We ran DD-PBE0 on HSE06 geometries on an arsenic-for-germanium substitution in rutile GeO₂ (charge 0, spin 1/2, about D2h symmetry, nucleus: Ge with 6 O at 1.86 to 1.91 Å, 3.45 Å from the atom with the most spin, mean of 4 alike) (remark: this charge is never the stable one) and found that its CQ(⁷³Ge) is 19.1 MHz and its site spin magnetisation (Voronoi-cell integration) is 0.005 electrons.